Relaxed structures from a DFT study of Zn on Hf's site near the interface of amorphous HfO2 on amorphous InGaZnO4

They can include metastable forms and reference structures, such as a clean host or a free molecule. Learned potentials proposed many of the starting structures, and made any amorphous part.

A periodic cell (Ga20Hf39In20O160Zn21), relaxed in HSE06:
260
Lattice="11 0 0 0 11 0 0 0 26.3517" pbc="T T T"
O 6.11 8.477 0.186
O 5.243 0.171 0.332
O 0.275 1.224 0.297
In 1.763 9.323 0.301
O 4.488 5.757 0.388
O 3.53 8.316 0.609
Ga 0.91 4.413 0.726
In 9.515 2.316 0.901
O 10.376 5.643 0.886
Zn 5.112 2.055 0.999
O 0.29 7.936 1.13
O 7.694 9.927 1.567
O 7.22 5.526 1.719
Zn 6.994 7.571 1.68
In 4.909 9.656 1.747
In 1.634 1.155 1.935
O 1.932 5.522 1.893
In 9.729 9.462 1.889
O 0.764 10.223 1.959
Zn 7.303 0.702 2.098
O 3.527 2.168 2.145
In 3.723 6.658 2.129
O 6.598 2.496 2.213
O 0.889 3.151 2.17
Ga 9.045 5.61 2.265
O 8.78 7.512 2.416
Ga 0.76 6.835 2.531
O 9.242 3.796 2.685
O 3.239 10.516 2.71
O 9.211 1.106 2.751
Zn 6.174 4.255 2.817
O 5.361 7.836 2.812
Zn 2.875 3.835 2.893
O 2.101 7.888 3.149
O 4.502 4.922 3.432
O 5.846 10.945 3.394
Ga 1.776 9.679 3.556
Zn 4.164 0.994 3.656
O 10.528 6.044 3.676
Zn 8.215 2.541 3.868
In 0.087 3.986 3.91
O 10.175 9.363 3.983
O 1.213 0.675 4.103
In 10.178 0.401 4.607
O 2.004 4.12 4.643
O 7.67 6.033 4.593
In 9.076 7.67 4.597
In 5.787 7.201 4.757
Ga 6.811 10.424 4.846
O 6.8 3.275 5.025
O 3.712 6.866 5.003
O 7.225 8.689 5.03
O 10.19 2.706 5.241
O 8.175 0.656 5.3
O 3.74 1.741 5.383
O 2.144 9.523 5.41
In 3.664 4.865 5.56
Ga 7.257 4.816 5.903
Zn 5.449 2.153 6.046
In 2.025 0.666 6.098
Ga 3.006 8.073 6.134
O 5.95 0.107 6.35
O 5.638 5.603 6.334
O 9.883 7.541 6.532
O 10.985 10.764 6.514
O 4.731 8.498 6.793
Zn 0.361 8.824 6.798
Ga 10.619 3.08 6.989
Ga 7.725 0.975 7.118
O 8.318 4.896 7.422
O 1.792 7.479 7.361
O 0.051 4.798 7.468
Ga 4.857 10.175 7.502
O 0.99 1.95 7.624
O 3.285 4.556 7.591
Ga 9.728 6.113 7.627
O 6.462 2.257 7.719
Zn 5.537 6.972 7.742
O 3.122 10.762 7.734
O 9.188 2.179 7.806
Zn 1.737 5.652 8.066
O 8.445 10.609 8.122
In 10.388 0.402 8.446
O 7.178 7.293 8.709
In 7.785 3.464 8.942
O 0.573 9.547 8.867
O 5.73 10.429 9.076
Zn 2.01 2.283 9.189
Ga 4.182 4.556 9.273
O 4.508 6.454 9.296
In 7.538 9.203 9.287
Ga 2.352 10.019 9.266
O 10.221 6.678 9.371
Zn 5.49 1.423 9.471
O 3.915 2.708 9.573
O 6.095 4.49 10.024
O 3.605 8.916 10.013
O 2.391 5.423 10.136
Ga 10.873 8.34 10.092
O 2.132 0.481 10.306
O 7.175 1.963 10.306
O 10.096 0.916 10.413
In 6.323 6.603 10.557
Ga 3.147 7.154 10.569
O 9.248 9.028 10.623
O 8.967 3.972 10.652
Ga 9.597 5.694 10.817
O 1.336 2.778 10.971
O 1.369 7.906 11.091
O 6.455 8.78 11.103
Ga 4.897 9.869 11.085
O 5.016 0.693 11.315
In 8.336 0.688 11.386
Zn 0.632 0.583 11.58
In 3.359 1.856 11.59
Ga 1.692 4.434 11.647
O 8.153 6.447 11.643
Zn 6.816 3.383 11.71
O 10.975 5.209 11.929
O 4.545 6.739 11.909
O 3.46 3.919 12.189
In 9.88 3.251 12.495
In 8.572 8.455 12.56
O 0.243 9.934 12.586
O 4.21 9.427 12.76
O 7.944 2.18 12.918
Ga 4.475 5.206 12.894
Ga 1.023 8.312 12.965
O 8.098 10.521 13.032
O 10.75 1.545 13.204
O 6.2 4.535 13.176
O 2.609 1.006 13.328
O 1.985 6.666 13.435
O 10.364 7.475 13.385
Zn 5.501 8.237 13.413
O 1.11 3.894 13.619
Zn 7.754 5.825 13.767
O 7.212 7.658 13.857
O 9.367 4.611 14.025
Zn 10.237 10.716 13.974
Zn 3.259 10.31 14.138
Hf 0.21 5.723 14.154
Hf 1.392 2.094 14.472
Hf 7.427 0.984 14.636
O 4.258 5.485 14.723
O 1.842 8.836 14.714
O 5.655 2.248 15.065
Hf 2.997 7.112 15.223
O 4.718 8.192 15.268
Hf 5.681 4.223 15.405
O 8.942 10.882 15.43
O 0.632 0.286 15.543
O 7.337 5.215 15.747
O 6.069 10.82 15.684
O 8.428 2.348 15.769
O 2.855 2.582 15.835
O 1.651 5.658 15.826
O 0.075 2.751 15.963
O 10.215 5.996 15.955
O 3.313 10.715 16.064
Hf 9.209 4.251 16.219
Hf 4.513 1.236 16.502
Hf 9.983 1.121 16.64
Hf 5.889 9.004 16.683
Hf 1.324 9.701 16.687
O 7.6 8.098 16.883
O 2.47 7.843 17.078
O 10.854 8.227 17.171
O 5.359 4.209 17.326
Hf 1.749 3.289 17.473
Hf 0.649 6.374 17.477
O 10.887 4.299 17.675
O 5.172 7.353 17.835
O 10.435 10.553 17.868
O 5.837 1.426 18.012
O 8.327 4.558 17.987
Hf 6.797 6.034 18.142
Hf 9.065 8.745 18.131
O 3.455 2.218 18.239
O 9.334 1.924 18.387
O 5.114 9.873 18.424
O 2.18 10.174 18.387
O 2.125 5.055 18.547
O 1.028 1.902 18.644
O 7.964 10.373 18.62
Hf 3.648 8.417 18.9
Hf 5.197 3.166 19.14
O 8.153 7.154 19.17
Hf 9.837 3.733 19.345
O 10.619 6.063 19.353
O 1.74 7.6 19.497
Hf 6.298 0.225 19.712
Hf 9.624 0.353 19.737
Hf 2.544 0.815 19.663
O 5.867 5.22 19.667
O 10.009 8.916 20.029
O 6.822 2.422 20.14
O 4.531 1.238 20.327
Hf 1.407 5.649 20.38
O 3.009 9.815 20.541
O 8.646 4.739 20.559
O 4.269 7.527 20.569
O 0.492 0.075 20.662
O 0.448 3.945 20.723
Hf 0.969 8.99 20.723
O 4.129 3.806 20.759
O 9.651 2.158 20.86
Hf 9.283 6.699 20.912
O 8.04 0.096 21
O 5.862 9.868 21.348
O 2.253 1.932 21.365
Hf 4.703 5.691 21.575
Hf 7.534 3.453 21.713
O 0.228 7.094 21.672
Hf 0.377 2.151 21.943
O 7.931 7.883 21.861
O 2.574 5.982 21.961
O 6.559 5.151 22.246
Hf 4.16 9.172 22.188
Hf 4.101 2.323 22.304
Hf 7.593 9.792 22.528
O 1.886 8.839 22.581
O 4.045 0.196 22.774
O 6.111 2.406 22.841
O 9.053 5.702 22.803
O 5.1 7.331 22.97
O 4.147 4.294 23.181
O 9.617 9.704 23.175
O 8.585 2.946 23.367
O 0.638 0.852 23.547
O 0.382 3.367 23.51
Hf 7.323 6.672 23.487
Hf 1.566 6.96 23.481
Zn 0.511 10 23.763
O 8.842 10.683 23.929
O 7.108 8.611 24.199
O 6.401 0.198 24.349
O 3.312 2.091 24.286
Hf 9.713 4.419 24.363
O 4.071 9.228 24.366
O 0.161 5.979 24.523
Hf 7.15 2.147 24.693
O 3.059 6.389 24.666
Hf 4.21 0.201 24.786
O 5.956 5.839 24.83
O 0.798 8.451 24.926
Hf 1.273 2.053 25.071
Hf 4.029 4.426 25.155
O 8.572 6.239 25.197
Hf 4.723 7.477 25.273
O 5.538 3.029 25.665
O 2.42 0.147 25.799
O 8.261 3.616 25.753
Hf 7.49 9.981 25.795
O 10.779 3.468 25.893
Hf 10.235 7.256 25.86
O 2.312 3.739 25.999
O 9.256 8.995 26.112
O 8.073 1.028 26.204
Zn 7.037 5.054 26.233

A periodic cell (Ga20Hf39In20O160Zn21), relaxed in HSE06:
260
Lattice="11 0 0 0 11 0 0 0 26.3517" pbc="T T T"
O 10.672 2.798 0.039
O 6.105 8.464 0.075
O 0.275 1.5 0.248
In 1.728 9.283 0.153
O 4.415 5.761 0.391
O 5.122 0.159 0.484
O 3.466 8.295 0.632
O 10.335 5.392 0.708
Ga 0.892 4.307 0.857
Zn 5.179 2.062 0.975
In 8.801 2.56 1.122
O 0.227 7.853 1.124
Zn 6.967 7.46 1.519
O 7.723 9.822 1.506
O 7.229 5.401 1.619
In 9.747 9.453 1.786
In 4.833 9.59 1.755
O 0.749 10.271 1.782
In 1.772 1.12 1.912
O 1.893 5.502 1.962
O 6.794 2.505 2.097
Zn 7.258 0.542 2.181
O 3.633 2.158 2.207
Ga 9.052 5.586 2.159
In 3.709 6.604 2.153
O 1.029 3.087 2.302
O 8.768 7.45 2.279
Ga 0.779 6.862 2.564
O 5.386 7.786 2.744
O 9.121 1.084 2.843
O 9.229 3.834 2.801
O 3.206 10.502 2.762
Zn 6.25 4.203 2.909
Zn 2.921 3.772 2.999
O 2.092 7.924 3.151
O 5.854 10.902 3.443
O 4.542 4.884 3.457
Ga 1.694 9.689 3.547
O 10.518 6.04 3.628
Zn 4.182 0.939 3.695
O 10.261 9.291 3.878
In 0.121 4 3.953
O 1.18 0.602 4.075
Zn 8.334 2.482 4.119
O 7.654 6.02 4.546
In 9.098 7.623 4.516
In 10.162 0.311 4.587
O 2.015 4.145 4.72
In 5.809 7.211 4.718
O 3.732 6.888 4.942
Ga 6.821 10.406 4.906
O 6.766 3.29 4.99
O 7.274 8.676 4.991
O 10.167 2.72 5.252
O 8.185 0.638 5.359
O 3.716 1.702 5.396
O 2.106 9.497 5.415
In 3.689 4.907 5.589
Ga 7.25 4.828 5.89
In 2.002 0.623 6.096
Zn 5.409 2.145 6.077
Ga 3.017 8.067 6.107
O 5.648 5.636 6.322
O 5.942 0.102 6.375
O 9.898 7.508 6.465
O 10.955 10.731 6.493
O 4.743 8.498 6.763
Zn 0.378 8.785 6.787
Ga 10.606 3.067 7.012
Ga 7.711 0.968 7.173
O 1.813 7.436 7.326
O 8.327 4.886 7.388
O 0.055 4.784 7.462
Ga 4.844 10.159 7.521
O 0.977 1.92 7.611
O 3.306 4.546 7.596
Ga 9.737 6.11 7.604
O 6.458 2.279 7.702
Zn 5.544 6.986 7.748
O 3.108 10.736 7.729
O 9.178 2.168 7.82
Zn 1.743 5.63 8.083
O 8.443 10.588 8.132
In 10.388 0.375 8.442
O 7.187 7.28 8.706
O 0.576 9.523 8.841
In 7.778 3.482 8.946
O 5.737 10.433 9.072
Zn 2.015 2.265 9.172
Ga 4.185 4.553 9.287
O 4.511 6.455 9.288
O 10.226 6.682 9.342
In 7.54 9.186 9.303
Ga 2.347 10.004 9.275
Zn 5.481 1.416 9.479
O 3.917 2.698 9.559
O 6.09 4.487 10.02
O 3.617 8.916 10.005
O 2.39 5.419 10.118
Ga 10.877 8.335 10.092
O 2.129 0.478 10.29
O 7.17 1.964 10.284
O 10.096 0.903 10.398
O 8.995 3.973 10.613
In 6.317 6.601 10.571
Ga 3.15 7.152 10.566
O 9.255 9.019 10.62
Ga 9.604 5.698 10.796
O 1.343 2.776 10.946
O 1.381 7.912 11.076
O 6.448 8.771 11.091
Ga 4.898 9.863 11.1
O 5.012 0.691 11.317
In 8.335 0.692 11.373
Zn 0.636 0.612 11.575
In 3.358 1.862 11.582
Ga 1.686 4.428 11.64
O 8.159 6.445 11.622
Zn 6.771 3.362 11.713
O 10.98 5.221 11.909
O 4.533 6.742 11.894
O 3.468 3.931 12.156
In 9.857 3.258 12.486
In 8.579 8.456 12.563
O 0.255 9.939 12.556
O 4.215 9.428 12.77
O 7.929 2.184 12.888
Ga 4.449 5.227 12.903
Ga 1.038 8.324 12.966
O 8.043 10.515 12.996
O 10.755 1.565 13.184
O 6.174 4.538 13.159
O 2.602 1.018 13.309
O 1.994 6.689 13.437
O 10.373 7.489 13.366
Zn 5.508 8.266 13.466
O 1.133 3.915 13.594
Zn 7.742 5.812 13.754
O 7.212 7.644 13.831
O 9.37 4.621 13.997
Zn 10.281 10.721 13.961
Hf 0.211 5.735 14.141
Zn 3.257 10.329 14.135
Hf 1.409 2.122 14.471
Hf 7.403 0.963 14.615
O 4.246 5.506 14.726
O 1.843 8.857 14.718
O 5.637 2.249 15.063
Hf 2.984 7.145 15.252
O 4.706 8.209 15.293
Hf 5.662 4.225 15.399
O 8.945 10.871 15.37
O 0.65 0.31 15.501
O 8.414 2.347 15.707
O 7.327 5.202 15.706
O 6.072 10.829 15.704
O 2.859 2.602 15.844
O 1.641 5.681 15.815
O 0.063 2.771 15.921
O 10.196 6.006 15.924
O 3.329 10.732 16.042
Hf 9.198 4.252 16.206
Hf 4.516 1.246 16.526
Hf 9.976 1.142 16.555
Hf 5.844 9.02 16.749
Hf 1.329 9.743 16.71
O 7.537 8.078 16.87
O 2.425 7.87 17.117
O 10.832 8.257 17.102
O 5.364 4.24 17.324
Hf 0.622 6.409 17.449
Hf 1.772 3.332 17.493
O 10.908 4.325 17.625
O 10.492 10.6 17.806
O 5.121 7.386 17.877
O 5.844 1.451 18.03
O 8.327 4.585 17.958
Hf 6.755 6.071 18.118
Hf 9.054 8.758 18.078
O 9.355 1.99 18.281
O 3.462 2.246 18.26
O 2.256 10.282 18.35
O 2.127 5.11 18.542
O 5.127 9.904 18.489
O 7.992 10.41 18.548
O 1.024 2.007 18.713
Hf 3.557 8.5 19.002
Hf 5.215 3.181 19.141
O 8.143 7.157 19.114
Hf 9.886 3.784 19.309
O 10.622 6.057 19.3
Hf 9.694 0.444 19.617
Hf 6.332 0.226 19.739
Hf 2.542 0.835 19.722
O 5.856 5.254 19.672
O 1.689 7.728 19.652
O 10.002 8.797 19.901
O 6.843 2.477 20.15
O 4.556 1.275 20.371
Hf 1.416 5.736 20.38
O 8.657 4.781 20.507
O 0.523 0.133 20.6
O 4.301 7.586 20.624
O 3.053 9.918 20.58
O 9.73 2.197 20.739
O 4.177 3.808 20.783
O 0.436 4.026 20.801
Hf 9.289 6.721 20.83
O 8.146 0.159 20.894
Hf 0.771 9.083 21.024
O 6.024 9.918 21.404
O 2.244 1.962 21.479
Hf 4.699 5.713 21.563
Hf 7.544 3.547 21.689
O 0.205 6.964 21.719
O 7.887 7.785 21.786
Hf 0.338 2.235 21.964
O 2.609 5.921 21.957
Hf 4.233 9.217 22.205
Hf 4.176 2.32 22.302
O 6.527 5.182 22.265
O 10.097 9.416 22.377
Hf 8.018 9.743 22.35
O 2.113 8.673 22.541
O 4.077 0.23 22.833
O 8.974 5.621 22.8
O 6.228 2.381 22.87
O 5.137 7.381 23.042
O 8.797 2.919 23.162
O 4.179 4.261 23.204
Hf 1.571 6.966 23.426
Hf 7.27 6.732 23.503
O 0.511 0.841 23.578
O 0.397 3.394 23.657
O 8.563 0.091 23.932
O 7.359 8.735 24.077
Zn 10.496 10.221 24.078
O 3.345 2.119 24.337
Hf 9.671 4.513 24.259
Hf 7.514 1.816 24.428
O 4.026 9.24 24.442
O 0.143 5.957 24.527
O 6.188 0.262 24.586
O 3.01 6.345 24.664
O 0.721 8.463 24.85
Hf 4.195 0.184 24.852
Hf 1.394 2.002 24.943
O 5.948 5.893 24.858
Hf 3.94 4.389 25.158
O 8.573 6.334 25.162
Hf 4.635 7.433 25.281
O 8.278 3.577 25.563
Hf 7.459 9.999 25.736
O 5.473 3.211 25.818
Hf 10.237 7.254 25.793
O 2.351 0.261 25.945
O 9.421 9.203 25.915
O 2.136 3.746 25.972
Zn 6.759 4.753 26.193
O 7.988 1.012 26.323

A periodic cell (Ga20Hf39In20O160Zn21, charge -1, net moment 1 μB), relaxed in HSE06:
260
Lattice="11 0 0 0 11 0 0 0 26.3517" pbc="T T T"
O 7.98 1.021 0.034
O 6.095 8.481 0.065
O 0.106 1.275 0.245
In 1.711 9.3 0.165
O 4.421 5.783 0.415
O 5.047 0.204 0.521
O 3.455 8.313 0.643
Ga 0.892 4.365 0.757
O 10.377 5.576 0.838
Zn 5.138 2.097 1.019
In 9.295 2.387 0.986
O 0.213 7.938 1.13
Zn 6.968 7.528 1.544
O 7.712 9.802 1.486
O 7.205 5.467 1.616
In 9.733 9.49 1.818
In 4.811 9.618 1.777
O 0.737 10.289 1.807
In 1.75 1.121 1.887
O 1.884 5.495 1.942
Zn 7.235 0.597 2.015
O 3.568 2.179 2.222
O 0.903 3.074 2.18
Ga 9.013 5.587 2.188
In 3.664 6.652 2.159
O 6.665 2.498 2.262
O 8.759 7.477 2.331
Ga 0.707 6.83 2.515
O 9.215 3.777 2.679
O 9.141 1.049 2.758
Zn 6.151 4.275 2.783
O 5.365 7.806 2.753
O 3.181 10.49 2.803
Zn 2.861 3.819 2.931
O 2.017 7.899 3.154
O 4.494 4.919 3.441
O 5.852 10.908 3.385
O 10.481 6.012 3.645
Ga 1.641 9.68 3.555
Zn 4.176 0.955 3.686
Zn 8.096 2.48 3.843
In 0.074 3.96 3.895
O 10.257 9.338 3.909
O 1.172 0.626 4.078
O 7.653 6.014 4.544
In 9.091 7.644 4.522
In 10.145 0.405 4.584
O 1.981 4.137 4.663
In 5.797 7.203 4.712
Ga 6.811 10.412 4.846
O 3.71 6.889 4.943
O 7.254 8.679 4.988
O 6.764 3.261 5.066
O 10.197 2.686 5.234
O 8.158 0.652 5.301
O 3.709 1.705 5.401
O 2.056 9.482 5.43
In 3.659 4.893 5.552
Ga 7.245 4.822 5.884
In 1.988 0.635 6.085
Zn 5.406 2.151 6.073
Ga 2.996 8.063 6.11
O 5.937 0.099 6.337
O 5.634 5.637 6.306
O 9.89 7.523 6.471
O 10.938 10.762 6.493
O 4.723 8.5 6.757
Zn 0.369 8.812 6.755
Ga 10.613 3.068 6.98
Ga 7.712 0.979 7.117
O 1.8 7.442 7.344
O 8.312 4.902 7.397
O 0.047 4.784 7.457
Ga 4.843 10.169 7.49
O 0.978 1.931 7.618
O 3.297 4.543 7.573
Ga 9.732 6.112 7.594
O 6.445 2.247 7.725
Zn 5.535 6.987 7.728
O 3.105 10.742 7.717
O 9.173 2.178 7.796
Zn 1.737 5.629 8.066
O 8.431 10.607 8.114
In 10.376 0.39 8.435
O 7.172 7.294 8.696
O 0.573 9.536 8.84
In 7.777 3.472 8.933
O 5.724 10.423 9.056
Zn 2.016 2.271 9.17
Ga 4.185 4.555 9.263
O 4.5 6.457 9.271
O 10.219 6.68 9.339
In 7.532 9.201 9.283
Ga 2.348 10.011 9.261
Zn 5.487 1.409 9.463
O 3.917 2.704 9.558
O 6.09 4.495 10.001
O 3.603 8.917 10.016
O 2.389 5.41 10.112
Ga 10.875 8.335 10.075
O 2.133 0.48 10.288
O 7.166 1.971 10.299
O 10.087 0.908 10.398
O 8.985 3.97 10.62
In 6.313 6.606 10.554
Ga 3.143 7.145 10.552
O 9.252 9.024 10.608
Ga 9.602 5.694 10.793
O 1.342 2.773 10.95
O 1.369 7.898 11.07
O 6.45 8.774 11.084
Ga 4.894 9.855 11.1
O 5.01 0.682 11.303
In 8.327 0.69 11.377
Zn 0.635 0.613 11.564
In 3.363 1.861 11.577
Ga 1.69 4.427 11.637
O 8.157 6.446 11.616
Zn 6.789 3.372 11.707
O 10.982 5.217 11.906
O 4.53 6.738 11.879
O 3.467 3.928 12.165
In 9.868 3.252 12.484
In 8.579 8.456 12.551
O 0.267 9.938 12.553
O 4.23 9.43 12.784
O 7.943 2.18 12.898
Ga 4.455 5.229 12.897
Ga 1.04 8.318 12.959
O 8.033 10.509 12.996
O 10.774 1.563 13.185
O 6.177 4.535 13.151
O 2.623 1.024 13.316
O 1.997 6.691 13.438
O 10.375 7.488 13.367
Zn 5.524 8.281 13.492
O 1.139 3.917 13.597
Zn 7.746 5.805 13.745
O 7.223 7.642 13.834
O 9.379 4.617 13.995
Zn 10.312 10.721 13.968
Hf 0.216 5.732 14.143
Zn 3.263 10.332 14.147
Hf 1.427 2.125 14.476
Hf 7.419 0.957 14.622
O 4.256 5.513 14.723
O 1.849 8.857 14.722
O 5.653 2.247 15.073
Hf 2.988 7.146 15.257
O 4.716 8.209 15.317
Hf 5.663 4.224 15.409
O 8.969 10.869 15.363
O 0.673 0.31 15.502
O 8.43 2.338 15.717
O 7.339 5.183 15.687
O 6.094 10.819 15.717
O 2.876 2.609 15.85
O 1.646 5.68 15.813
O 0.078 2.771 15.926
O 10.204 5.995 15.929
O 3.344 10.739 16.052
Hf 9.201 4.248 16.207
Hf 4.539 1.246 16.54
Hf 9.996 1.137 16.563
Hf 1.332 9.734 16.723
Hf 5.859 9.011 16.777
O 7.534 8.025 16.907
O 2.426 7.86 17.123
O 10.836 8.241 17.114
O 5.381 4.237 17.333
Hf 1.786 3.324 17.503
Hf 0.627 6.397 17.46
O 10.913 4.313 17.644
O 10.516 10.588 17.789
O 5.124 7.383 17.899
O 5.869 1.447 18.042
O 8.329 4.58 17.957
Hf 6.774 6.077 18.146
Hf 9.063 8.73 18.107
O 9.361 1.949 18.297
O 3.486 2.246 18.266
O 2.271 10.26 18.358
O 2.133 5.115 18.544
O 5.131 9.9 18.503
O 7.989 10.379 18.531
O 1.045 1.973 18.689
Hf 3.562 8.486 19.026
Hf 5.241 3.176 19.164
O 8.162 7.148 19.166
Hf 9.89 3.729 19.314
O 10.621 6.085 19.313
Hf 9.724 0.38 19.634
Hf 2.577 0.817 19.72
O 5.865 5.254 19.686
O 1.694 7.728 19.674
Hf 6.347 0.214 19.754
O 10.017 8.925 19.904
O 6.863 2.471 20.182
O 4.582 1.262 20.374
Hf 1.417 5.728 20.388
O 8.664 4.728 20.51
O 0.564 0.13 20.622
O 4.308 7.572 20.643
O 3.074 9.911 20.594
O 0.449 3.999 20.745
O 9.755 2.15 20.75
O 4.191 3.798 20.794
O 8.157 0.131 20.89
Hf 9.292 6.633 20.891
Hf 0.78 9.082 21.058
O 6.041 9.899 21.419
O 2.279 1.946 21.453
Hf 4.703 5.7 21.587
Hf 7.567 3.524 21.739
O 0.2 6.956 21.736
O 7.929 7.759 21.816
Hf 0.38 2.187 21.954
O 2.607 5.904 21.964
Hf 4.242 9.21 22.236
Hf 4.168 2.313 22.331
O 6.541 5.168 22.275
O 10.114 9.435 22.415
Hf 8.033 9.726 22.363
O 2.13 8.647 22.553
O 4.099 0.222 22.844
O 8.991 5.57 22.822
O 6.224 2.379 22.898
O 5.147 7.374 23.066
O 8.802 2.869 23.212
O 4.197 4.256 23.212
O 0.481 3.415 23.547
Hf 7.3 6.691 23.531
Hf 1.573 6.945 23.459
O 0.489 0.857 23.61
O 8.508 0.09 23.959
O 7.371 8.707 24.083
Zn 10.449 10.26 24.133
O 3.302 2.106 24.326
Hf 9.738 4.408 24.323
Hf 7.455 1.844 24.495
O 4.01 9.247 24.463
O 0.158 5.93 24.578
O 6.158 0.264 24.655
O 3.027 6.332 24.67
Hf 4.156 0.206 24.878
O 5.951 5.866 24.877
O 0.752 8.424 24.864
Hf 1.298 2.054 25.015
Hf 4.002 4.39 25.176
O 8.577 6.313 25.193
Hf 4.641 7.435 25.294
O 8.273 3.536 25.594
Hf 7.469 9.981 25.716
O 5.523 3.174 25.819
Hf 10.237 7.257 25.808
O 9.449 9.239 25.886
O 2.326 0.294 25.992
O 10.758 3.281 25.976
O 2.27 3.727 26.031
Zn 6.84 4.747 26.199
